Calculated properties

## L12 ScIr3
r²SCAN+rVV10 results
mean atomic volume: 14.9 Å³ per atom